formula	space group	theory	remark	result	observed
Cu3Nb2O8	P-1	HSE06 hybrid DFT	-	magnetic moment per atom 0.00 Bohr magnetons per atom	-
BeO2Zn	Pna2_1	r2SCANh	-	ΔH_f -2.31 eV/atom	-
HoTl(111)	Pm-3m	r2SCAN meta-GGA	-	workfunction 3.67 eV	-
Sr8Fe8O23	I4/mmm	PBEsol+DMFT at 600 K with no U on the anions	-	DMFT luminous transmittance of a 10 nm thick metallic film 59 %; DMFT optical conductivity integrated up to 0.5 eV, normalized to the band-structure value 14 %; DMFT solar absorptance of a flat metal surface 72 %; DMFT-calculated linear absorption coefficient for 633 nm light 19.8 per μm; 633 nm optical reflectivity within DMFT 22 %; PM-state gap in the DMFT optical-response calculation 0.0 eV	-
AgInTi4	Cmmm	r2SCAN meta-GGA	-	V/N 17.9 Å3/atom	-
B1 InP	-	isotropic Eliashberg theory in r2SCAN	-	r2SCAN superconducting transition temperature from isotropic Eliashberg theory including any spin-orbit correction 11.7 K	-
C6F12Te2(010)	P2_1/c	r2SCAN meta-GGA	-	surface energy per unit area 0.03 J/m2	-
F6KOs	R-3	Meep, on r2SCAN with the gap of HSE06	-	WGP extinction ratio at 193 nm 10.4 dB; wire grid polarizer transmission (193 nm) 51 %	-
AuMg6(001)	Cmcm	r2SCAN meta-GGA	-	surface energy per unit area 0.89 J/m2	-
Nb2O6Sn	C2/c	r2SCAN meta-GGA	-	shear modulus μ 59 GPa; Young's modulus 150 GPa	-
α-Mg2O4Si	-	r2SCAN meta-GGA	-	phononic thermal conductivity κ_ph parallel to the crystallographic a axis at room temperature from the BTE at the r2SCAN level 6.54 W/(m·K); component of the lattice thermal conductivity tensor along b at room temperature (DFT-r2SCAN, BTE) 12.09 W/(m·K); lattice thermal conductivity along [001] at room temperature obtained by solving the BTE with r2SCAN force constants 13.97 W/(m·K); thermal-conductivity-weighted median phonon mean free path at room temperature from r2SCAN BTE calculations 30.0 nm; Tr(κ_L)/3 of the isotopically pure material at room temperature (BTE, r2SCAN functional) 11.07 W/(m·K); four-phonon scattering fraction for heat-carrying modes at room temperature from the Boltzmann transport equation with r2SCAN 4.1 %	thermal conductivity = 5.573 W/(m K) (forsterite), thermal conductivity = 3.3 W/(m K) (forsterite, ceramic)
Mg3O7Zr2(111)	Cmcm	r2SCAN meta-GGA	perhaps lowered by a distortion	surface energy per unit area 1.23 J/m2	-